DFT results

Calculations on Zn<sub>2</sub>Hg<sub>2</sub>Se<sub>3</sub>Te (Cm) with HSEsol yield a calculated min. direct gap of 0.686 eV and a reciprocal of the direction-averaged inverse hole effective mass of 0.141 m₀.